Calculated properties

| formula | symmetry | theory | result |
|---|---|---|---|
| SrNiZn2Ga | P4/mmm | r2SCAN | field gradient Vzz (Sr) 0.64 ×10²¹ V/m²; field gradient's asymmetry (Sr) 0.00; quadrupole coupling size (Sr) 4.76 MHz; highest NQR line (Sr) 0.793 MHz; field gradient Vzz (Ni) 0.86 ×10²¹ V/m²; field gradient's asymmetry (Ni) 0.00 |
| Sc<sub>3</sub>Au<sub>4</sub>Zn | P4/mmm | r2SCAN | field gradient Vzz (Zn) -1.59 ×10²¹ V/m²; field gradient's asymmetry (Zn) 0.00; quadrupole coupling size (Zn) 4.70 MHz; highest NQR line (Zn) 1.41 MHz |
| Cd(BF4)Br | C2/m | r2SCAN+rVV10 | field gradient Vzz (Cd) 10.6 ×10²¹ V/m²; field gradient's asymmetry (Cd) 0.96; field gradient Vzz (B) 0.31 ×10²¹ V/m²; field gradient's asymmetry (B) 0.19; quadrupole coupling size (B) 0.307 MHz; highest NQR line (B) 0.154 MHz |
| Sc4Al3Sn | Pmm2 | r2SCAN | field gradient Vzz (Sn) -5.79 ×10²¹ V/m²; field gradient's asymmetry (Sn) 0.44 |
| CaRh<sub>2</sub>Zn<sub>4</sub> | P4<sub>2</sub>/mnm | r2SCAN | field gradient Vzz (Ca) 1.78 ×10²¹ V/m²; field gradient's asymmetry (Ca) 0.45; quadrupole coupling size (Ca) 1.75 MHz; highest NQR line (Ca) 0.368 MHz; field gradient Vzz (Rh) -5.64 ×10²¹ V/m²; field gradient's asymmetry (Rh) 0.48 |
| Tl<sub>2</sub>AgUSe<sub>4</sub> | P2/m | r2SCAN+rVV10 | field gradient Vzz (Ag) 1.30 ×10²¹ V/m²; field gradient's asymmetry (Ag) 0.68 |
| C<sub>14</sub>H<sub>12</sub>CdO<sub>7</sub> | Ima2 | r2SCAN+rVV10 | field gradient Vzz (Cd) 3.26 ×10²¹ V/m²; field gradient's asymmetry (Cd) 0.45 |
| Mo<sub>3</sub>PtN | Pm-3m | r2SCAN | field gradient Vzz (Mo) -10.0 ×10²¹ V/m²; field gradient's asymmetry (Mo) 0.00; quadrupole coupling size (Mo) 5.32 MHz; highest NQR line (Mo) 1.60 MHz; field gradient Vzz (Pt) 0.00 ×10²¹ V/m²; field gradient Vzz (N) 0.00 ×10²¹ V/m² |
| Sr<sub>2</sub>SnGeTe<sub>4</sub> | P2/m | r2SCAN+rVV10 | field gradient Vzz (Sn) 1.50 ×10²¹ V/m²; field gradient's asymmetry (Sn) 0.02; field gradient Vzz (Ge) 1.01 ×10²¹ V/m²; field gradient's asymmetry (Ge) 0.12; quadrupole coupling size (Ge) 4.81 MHz; highest NQR line (Ge) 0.801 MHz |
| CeIrH6 | R-3m | r2SCAN | field gradient Vzz (H) 1.20 ×10²¹ V/m²; field gradient's asymmetry (H) 0.27; quadrupole coupling size (H) 0.083 MHz; highest NQR line (H) 0.068 MHz |
| In<sub>2</sub>HfI<sub>2</sub>Br<sub>4</sub> | C2/m | r2SCAN+rVV10 | field gradient Vzz (In) 1.20 ×10²¹ V/m²; field gradient's asymmetry (In) 0.88; quadrupole coupling size (In) 22.5 MHz; highest NQR line (In) 3.50 MHz; field gradient Vzz (Hf) 11.0 ×10²¹ V/m²; field gradient's asymmetry (Hf) 0.18 |
| Sr2BiFeO6 | P21/c | r2SCAN+U | field gradient Vzz (Sr) -4.44 ×10²¹ V/m²; field gradient's asymmetry (Sr) 0.72; quadrupole coupling size (Sr) 32.8 MHz; highest NQR line (Sr) 5.23 MHz; field gradient Vzz (Bi) 2.21 ×10²¹ V/m²; field gradient's asymmetry (Bi) 0.30 |
| Rb3Cu2PdF9 | C2 | r2SCAN+U | field gradient Vzz (Cu) -22.5 ×10²¹ V/m²; field gradient's asymmetry (Cu) 0.68; quadrupole coupling size (Cu) 120 MHz; highest NQR line (Cu) 64.3 MHz |
| Nb<sub>2</sub>Ni<sub>9</sub>Zn | P4/mmm | r2SCAN | field gradient Vzz (Nb) 1.17 ×10²¹ V/m²; field gradient's asymmetry (Nb) 0.00; quadrupole coupling size (Nb) 9.04 MHz; highest NQR line (Nb) 1.51 MHz; field gradient Vzz (Zn) 0.35 ×10²¹ V/m²; field gradient's asymmetry (Zn) 0.00 |
| KAgHg2Cl6 | C2/c | r2SCAN+rVV10 | field gradient Vzz (K) 0.63 ×10²¹ V/m²; field gradient's asymmetry (K) 0.06; quadrupole coupling size (K) 0.920 MHz; highest NQR line (K) 0.460 MHz; field gradient Vzz (Ag) 8.13 ×10²¹ V/m²; field gradient's asymmetry (Ag) 0.45 |
| VW<sub>2</sub>Mo<sub>3</sub> | Cmmm | r2SCAN | field gradient Vzz (V) 0.84 ×10²¹ V/m²; field gradient's asymmetry (V) 0.75; quadrupole coupling size (V) 1.06 MHz; highest NQR line (V) 0.214 MHz; field gradient Vzz (W) 2.07 ×10²¹ V/m²; field gradient's asymmetry (W) 0.43 |
| Rb<sub>3</sub>Tl<sub>3</sub>BaI<sub>8</sub> | R-3m | r2SCAN+rVV10 | field gradient Vzz (Ba) 0.41 ×10²¹ V/m²; field gradient's asymmetry (Ba) 0.00; quadrupole coupling size (Ba) 2.35 MHz; highest NQR line (Ba) 1.17 MHz |
| YZrPd4Al2 | P-6m2 | r2SCAN | field gradient Vzz (Al) 3.43 ×10²¹ V/m²; field gradient's asymmetry (Al) 0.00; quadrupole coupling size (Al) 12.1 MHz; highest NQR line (Al) 3.64 MHz |
| C<sub>12</sub>H<sub>17</sub>NOZn | P-1 | r2SCAN+rVV10 | field gradient Vzz (N) 4.69 ×10²¹ V/m²; field gradient's asymmetry (N) 0.58; quadrupole coupling size (N) 2.32 MHz; highest NQR line (N) 2.07 MHz; field gradient Vzz (Zn) -17.0 ×10²¹ V/m²; field gradient's asymmetry (Zn) 0.36 |
| VNi<sub>4</sub>Al<sub>3</sub> | P4/mmm | r2SCAN | field gradient Vzz (V) -1.58 ×10²¹ V/m²; field gradient's asymmetry (V) 0.00; quadrupole coupling size (V) 1.99 MHz; highest NQR line (V) 0.426 MHz; field gradient Vzz (Ni) -0.70 ×10²¹ V/m²; field gradient's asymmetry (Ni) 0.87 |
| Gd2Re3Si5 | P4/mnc | r2SCAN | field gradient Vzz (Gd) 12.7 ×10²¹ V/m²; field gradient's asymmetry (Gd) 0.25; quadrupole coupling size (Gd) 390 MHz; highest NQR line (Gd) 197 MHz |
| Ti<sub>7</sub>Co<sub>6</sub> | R-3m | r2SCAN | field gradient Vzz (Co) -2.88 ×10²¹ V/m²; field gradient's asymmetry (Co) 0.57; quadrupole coupling size (Co) 29.2 MHz; highest NQR line (Co) 6.04 MHz |
| BaSr2Ag2 | P21/m | r2SCAN | field gradient Vzz (Ba) 9.32 ×10²¹ V/m²; field gradient's asymmetry (Ba) 0.20; quadrupole coupling size (Ba) 53.2 MHz; highest NQR line (Ba) 26.8 MHz |
| ZrNi<sub>4</sub>Ga<sub>2</sub>Al | R-3m | r2SCAN | field gradient Vzz (Zr) -4.90 ×10²¹ V/m²; field gradient's asymmetry (Zr) 0.00; quadrupole coupling size (Zr) 20.8 MHz; highest NQR line (Zr) 6.25 MHz; field gradient Vzz (Ga) 6.31 ×10²¹ V/m²; field gradient's asymmetry (Ga) 0.00 |
| NiFe2U | P4/mmm | r2SCAN | field gradient Vzz (Fe) -2.37 ×10²¹ V/m²; field gradient's asymmetry (Fe) 0.35; field gradient Vzz (Ni) -5.05 ×10²¹ V/m²; field gradient's asymmetry (Ni) 0.00; quadrupole coupling size (Ni) 19.8 MHz; highest NQR line (Ni) 9.90 MHz |
| BaGeF | R-3m | r2SCAN | field gradient Vzz (Ba) -0.69 ×10²¹ V/m²; field gradient's asymmetry (Ba) 0.00; quadrupole coupling size (Ba) 3.93 MHz; highest NQR line (Ba) 1.97 MHz; field gradient Vzz (Ge) -9.04 ×10²¹ V/m²; field gradient's asymmetry (Ge) 0.00 |
| AuTeCl | P2<sub>1</sub>/c | r2SCAN+rVV10 | field gradient Vzz (Te) -31.7 ×10²¹ V/m²; field gradient's asymmetry (Te) 0.41; field gradient Vzz (Cl) 18.2 ×10²¹ V/m²; field gradient's asymmetry (Cl) 0.10; quadrupole coupling size (Cl) 35.9 MHz; highest NQR line (Cl) 18.0 MHz |
| C13H16ClNOS | P-1 | r2SCAN+rVV10 | field gradient Vzz (O) -15.9 ×10²¹ V/m²; field gradient's asymmetry (O) 0.98; quadrupole coupling size (O) 9.87 MHz; highest NQR line (O) 2.62 MHz; field gradient Vzz (N) -3.46 ×10²¹ V/m²; field gradient's asymmetry (N) 0.02 |
| Ga<sub>2</sub>V<sub>2</sub>O<sub>7</sub> | C2/c | r2SCAN+U | field gradient Vzz (Ga) -4.95 ×10²¹ V/m²; field gradient's asymmetry (Ga) 0.49; quadrupole coupling size (Ga) 20.5 MHz; highest NQR line (Ga) 10.6 MHz; field gradient Vzz (V) 5.88 ×10²¹ V/m²; field gradient's asymmetry (V) 0.60 |
| Tl<sub>2</sub>Mn<sub>3</sub>S<sub>6</sub> | C2/m | r2SCAN | field gradient Vzz (Tl) -11.4 ×10²¹ V/m²; field gradient's asymmetry (Tl) 0.07 |
| Mn<sub>4</sub>B<sub>2</sub>S<sub>6</sub>O<sub>25</sub> | P-3 | r2SCAN+U | field gradient Vzz (B) -0.91 ×10²¹ V/m²; field gradient's asymmetry (B) 0.00; quadrupole coupling size (B) 0.889 MHz; highest NQR line (B) 0.444 MHz; field gradient Vzz (S) 2.47 ×10²¹ V/m²; field gradient's asymmetry (S) 0.53 |
| Sr<sub>2</sub>Gd<sub>2</sub>Ge<sub>2</sub>O | I4/mmm | r2SCAN | field gradient Vzz (Sr) 0.53 ×10²¹ V/m²; field gradient's asymmetry (Sr) 0.00; quadrupole coupling size (Sr) 3.89 MHz; highest NQR line (Sr) 0.648 MHz; field gradient Vzz (Gd) -12.0 ×10²¹ V/m²; field gradient's asymmetry (Gd) 0.28 |